crystal; space group; case; theory; result
MgCd2S2Se; Imm2; at 2 GPa; HSE06 hybrid DFT; "largest Cd–ligand distance in the first coordination shell 2.611 angstrom; (V − V0)/V0 -3.285 %"
Be2Cd3STe4; #44; external pressure of 2 GPa; r2SCAN meta-GGA; "largest Cd–ligand distance in the first coordination shell 2.817 angstrom; (V − V0)/V0 -3.691 %"
Mg2CdSc6In3; C2/m; -1.2% biaxial strain in the (100) plane; r2SCAN meta-GGA; "largest Cd–ligand distance in the first coordination shell 3.267 angstrom; strain along the (100) plane normal 0.893 %"
ordered Cd0.5Hg0.5S0.5Te0.5; #25; biaxially strained by +1.6% in the (001) plane; r2SCAN meta-GGA; "largest Cd–ligand distance in the first coordination shell 2.821 angstrom; strain along the (001) plane normal -2.540 %"
MgCdInBi; #47; -; r2SCAN meta-GGA; largest Cd–ligand distance in the first coordination shell 3.449 angstrom
Mg2Cd2Hg2TeS5; C2; +1.5% uniaxial strain along [010]; HSE06 hybrid DFT; "largest Cd–ligand distance in the first coordination shell 2.579 angstrom; average strain perpendicular to the loading direction -0.599 %"
Sr2CdAsSb; Cmc21; +0.5% biaxial strain in the (010) plane; HSE06 hybrid DFT; "largest Cd–ligand distance in the first coordination shell 3.010 angstrom; strain along the (010) plane normal -0.361 %"
ordered Mg0.5Zn0.25Cd0.25Te; #6; biaxially strained by -1.2% in the (001) plane; r2SCAN meta-GGA; "largest Cd–ligand distance in the first coordination shell 2.824 angstrom; strain along the (001) plane normal 1.148 %"
Cd2MnI5Cl; #8; +3% uniaxial deformation along [100]; r²SCAN+rVV10; "largest Cd–ligand distance in the first coordination shell 3.037 angstrom; average strain perpendicular to the loading direction -0.876 %"